Computed values

Formula & Symmetry & Case & Functional & Remark & Ionization energy [eV] \\
\hline
InBiTe2(11-20) slab & R3m, rhombohedral & 6.6 Å thick & HISS & - & 4.81 \\
In2PSb & - & (110) film, about 9 Å thick, with N for the outermost P & PBEsol+D3 & - & 4.65 \\
Sr2AsCl(11-20) slab & R-3m, rhombohedral & 6.7 Å thick & HISS & - & 3.68 \\
Ta2SnO6(010) slab & C2/m, monoclinic & 5.8 Å thick & DFT-PBEsol & - & 5.80 \\
Cu2InAlTe4 & I-42m & (100) surface, 9.1 Å film & DFT-r2SCAN & - & 4.73 \\
LiLuSTe(11-20) slab & P3m1, trigonal & 12.2 Å thick & TASK & - & 5.29 \\
Cd3ZnS2Te2 & P3m1 & (11-20) surface, 10.7 Å film & DFT-HSE06 & - & 5.92 \\
ZrBrCl & - & neutral Cl-on-Br antisite in a sheet, 36-atom cell & DFT (LDA) & doubtful & 4.28 \\
PbVAsO6 & P312 & (11-20) surface, 7.5 Å film & DFT (LDA) & - & 7.11 \\
Sr4CaTe5(110) slab & I4/mmm, tetragonal & 6.6 Å thick & DFT-HSE06 & - & 5.17 \\
Zr4S5SeTe2 & Pm, monoclinic & nanosheet, thickness of 2 layers & mBEEF & doubtful & 5.56 \\
Bi2Ge2O7(110) slab & C2/m, monoclinic & 17.0 Å thick & DFT (LDA) & - & 6.51 \\